| compound | system | theory | remark | per-cell infrared absorption intensity for light polarized normal to the surface [km/mol] |
|---|---|---|---|---|
| (101) surface of α-cristobalite SiO$_{2}$ with 4.9 Q³ silanols/nm² | band of the Si-O stretch of OH bonded to Si (mixed with the bend of OH bonded to Si; motion of the slab's own bonds; 5 modes per cell) at the reacting site before the step O-SiMe3* + Sn(NMe2)4 → O-Sn(NMe2)3* + SiMe3(NMe2) (earlier: SiMe3(NMe2) binds at O-H and loses NMe2 as HNMe2), in-plane cell area of 1.6 nm² | GGA-PBEsol | not checked against measurements | 320 |